Computed values

C32H36N2O4S2 (space group P-1) by r²SCAN+rVV10 -> average Bader charge of C 0.18 e, average Bader charge of H 0.03 e, average Bader charge of O -1.19 e, average Bader charge of N -1.26 e, average Bader charge of S 0.28 e
Rb2LiRuF6 (space group Fm-3m) by r2SCAN -> average Bader charge of Rb 0.91 e, average Bader charge of Li 0.93 e, average Bader charge of Ru 1.77 e, average Bader charge of F -0.75 e
Na2UZrN4 (space group P2/m) by r2SCAN -> average Bader charge of Na 0.85 e, average Bader charge of U 2.47 e, average Bader charge of Zr 2.34 e, average Bader charge of N -1.63 e
CoRh₃Zn₂ (space group #123) by r2SCAN -> average Bader charge of Co 0.50 e, average Bader charge of Rh -0.46 e, average Bader charge of Zn 0.44 e
Rh₃CuZn₄ (space group #139) by r2SCAN -> average Bader charge of Rh -0.55 e, average Bader charge of Cu 0.02 e, average Bader charge of Zn 0.40 e
MgHf₂Zr (space group #123) by r2SCAN -> average Bader charge of Mg 1.26 e, average Bader charge of Hf -0.92 e, average Bader charge of Zr 0.57 e
LAMOX (space group #1) by r2SCAN -> average Bader charge of La 2.27 e, average Bader charge of Mo 2.76 e, average Bader charge of O -1.12 e
yttrium metaborate (space group #29) by r2SCAN -> average Bader charge of Y 2.33 e, average Bader charge of B 2.44 e, average Bader charge of O -1.61 e
CaBi₃Se₆ (space group #11) by r²SCAN+rVV10 -> average Bader charge of Ca 1.51 e, average Bader charge of Bi 1.14 e, average Bader charge of Se -0.82 e
Ba₂Ag₂NpS₅ (space group #12) by r²SCAN+rVV10 -> average Bader charge of Ag 0.34 e, average Bader charge of Ba 1.48 e, average Bader charge of Np 2.00 e, average Bader charge of S -1.13 e
Ba₂RhP (space group #38) by r²SCAN+rVV10 -> average Bader charge of Ba 1.13 e, average Bader charge of Rh -0.99 e, average Bader charge of P -1.27 e
K₄Ge₂O[B₄O₈(OH)]₂ (space group #15) by r2SCAN -> average Bader charge of K 0.89 e, average Bader charge of Ge 2.51 e, average Bader charge of H 0.63 e, average Bader charge of B 2.42 e, average Bader charge of O -1.54 e
Ba₂PdBi₆ (space group #164) by r²SCAN+rVV10 -> average Bader charge of Ba 1.21 e, average Bader charge of Pd -0.52 e, average Bader charge of Bi -0.32 e
Ag15In4Ga (space group P4/mmm) by r2SCAN -> average Bader charge of Ag -0.13 e, average Bader charge of In 0.44 e, average Bader charge of Ga 0.25 e
Ta4VFe3 (space group Pmmm) by r2SCAN -> average Bader charge of Ta 0.55 e, average Bader charge of V 0.29 e, average Bader charge of Fe -0.83 e
K2NaInP2 (space group Ibam) by r²SCAN+rVV10 -> average Bader charge of K 0.76 e, average Bader charge of Na 0.79 e, average Bader charge of In 0.76 e, average Bader charge of P -1.54 e